Calculated properties

The (11-20) surface plane of CuIn2Ni2 [P3m1] (t_film = 4.2 Å) was studied in HSE, where its electron work function equals 4.3 eV.

Within GGA-PBEsol, the (101) surface plane of Ir3MgZr2 [P4/mmm] (t_film = 12.4 Å) is found to have an electron work function of 3.7 eV.

Within r²SCAN, the (001) surface plane of IrPSb [P2_1/c] (t_film = 5.8 Å) is found to have an electron work function of 4.8 eV.

Vanadium replacing Ta (13-fold site) in a sheet of STa2 (6.25% V-doped) was studied in GGA-PBEsol (remark: doubtful), where its electron work function equals 4.0 eV.

The (100) surface of CuSn2 [Pnma] (10.7 Å film) was studied in SG4, where its electron work function equals 4.2 eV.

Within GGA-PBEsol, a slab model of the (010) surface of NiSe4V2 (thickness t ≈ 8 Å) is found to have an electron work function of 4.9 eV.

The (100) surface plane of AuSb2Sn4 [C2/m] (t_film = 5.9 Å) was studied in GGA-PBEsol (remark: doubtful), where its electron work function equals 4.3 eV.

Within r²SCAN, the (110) surface plane of In2Ir [Fm-3m] (t_film = 6.7 Å) is found to have an electron work function of 4.4 eV.

A slab model of the (100) surface of PS2Sc4Si (thickness t ≈ 10 Å) was studied in HSE, where its electron work function equals 3.6 eV.

A sheet of AgSb2Te4 [R-3m] (2 layers) was studied in PBEsol+D3(BJ), where its electron work function equals 4.8 eV.

The (010) surface of Cu2GeTe3 [Imm2] (12.6 Å film) was studied in GGA-PBEsol, where its electron work function equals 4.6 eV.

The (11-20) surface plane of HfN4NbZr2 [R-3m] (t_film = 4.8 Å) was studied in HSE, where its electron work function equals 3.2 eV.

Within HSE, the (11-20) surface plane of CuIrS2 [R-3m] (t_film = 3.6 Å) is found to have an electron work function of 5.0 eV.

The (100) surface plane of C2Hf2N3Nb3 [C2/m] (t_film = 9.2 Å) was studied in MVS, where its electron work function equals 4.6 eV.

The (10-11) surface plane of Ba3In4Sr2 [P-3m1] (t_film = 9.2 Å) was studied in WC, where its electron work function equals 1.8 eV.

The (010) surface plane of Al6Cu5Ni [Cmmm] (t_film = 18.5 Å) was studied in HSE12s (remark: doubtful: the k-mesh, or the interpolation on it, may be too coarse), where its electron work function equals 4.6 eV.

The (10-10) surface of Sc2S [P63/mmc] (5.9 Å film) was studied in HSE, where its electron work function equals 3.3 eV.

The (110) surface plane of Ag4InSc5 [P4/mmm] (t_film = 4.8 Å) was studied in r²SCAN, where its electron work function equals 3.7 eV.

A slab model of the (100) surface of GeRh2 (about 11 Å thick, with gold in place of the outermost rhodium) was studied in GGA-PBEsol, where its electron work function equals 4.6 eV.

Within optB86b-vdW, the (001) surface plane of B19 PtV (t_film = 19.0 Å) is found to have an electron work function of 5.2 eV.

Within HSE, the (10-10) surface of YRh4Ga2Al [R-3m] (6.2 Å film) is found to have an electron work function of 3.9 eV.

Within r2SCAN+D3(BJ)-ATM, the (100) surface plane of GaRh2V [I4/mmm] (t_film = 7.8 Å) is found to have an electron work function of 4.4 eV.

The (100) surface plane of MoNb8V2 [C2/m] (t_film = 7.5 Å) was studied in r²SCAN, where its electron work function equals 4.0 eV.

A slab model of the (10-11) surface of AgCu2Sn4 (thickness ≈ 7 Å, indices referred to the ordered cell, Al substituted for the outermost Sn) was studied in HSE, where its electron work function equals 4.1 eV.